Calculated properties

Na2Cu5Si4O14 (P-1, #2) was studied in HSE06, on the structure from r2SCAN+U, of the electrons alone, at long wavelengths, where its birefringence magnitude equals 0.163 and its real part of the refractive index equals 1.741.
The (111) surface of Mg5Al2Te8 (I-4m2) was studied in r2SCAN (remark: perhaps lowered by a distortion), where its surface energy equals 0.4 J/m².
HoCo2Si2 (I4/mmm, #139) was studied in r2SCAN+rVV10, where its bandwidth of hyperbolic dispersion equals 0.00 eV, its chroma in the L*a*b* color space equals 6, its L* equals 72, its CIELAB red–green component equals 5, its b* equals 4 and its minimum principal-axis plasma energy ħω_p,min equals 3.49 eV.
Within Boltzmann equation in the hybrid HSE06, cuprite Cu2O is found to have a lattice thermal conductivity anisotropy ratio κ_max/κ_min at 300 K (BTE, HSE06) of 1.00, a smallest principal value of the HSE06 BTE lattice thermal conductivity tensor at 300 K of 8.02 W/(m K), a mean relative phonon linewidth at 300 K (HSE06) of 1.2 % and an average lattice thermal conductivity at 300 K from the Boltzmann transport equation (HSE06) of 8.02 W/(m K). In the lab, it shows a thermal conductivity of 0.0558 W/(cm K) (299.6 K, 99.96% pure, large single crystal).